ZrO$_{2}$ (polar orthorhombic, No. 29) doped with Sc and Mo on 6.25% and 3.12% of the cation sites respectively, stress-free, one quasi-random Zr29Sc2MoO64 cell, single domain, axis 1 the long one and 3 along the polarization as counted from fluorite
functional: DFT-PBEsol
remark: not checked against measurements
e$_{33}$: -1.78 C/m2
e$_{31}$: -2.15 C/m2
e$_{32}$: -2.05 C/m2
e$_{15}$: -0.33 C/m2
e$_{24}$: 0.79 C/m2